Computed values

[DFT (PBEsol)] MgGa2SnAs4 [I-42m]: hole mass (harmonic mean over directions) = 0.072 m_e, shear modulus (Hill average) = 29.14 GPa, Young's modulus (Hill average) = 75.08 GPa, elastic constant C11 = 83.20 GPa, elastic constant C12 = 46.11 GPa
[DFT (PBEsol)] trigonal Zn4SSe2Te [P3m1, no. 156]: hole mass (harmonic mean over directions) = 0.254 m_e, shear modulus (Hill average) = 27.58 GPa, Young's modulus (Hill average) = 72.10 GPa, elastic constant C11 = 100.9 GPa, elastic constant C12 = 45.90 GPa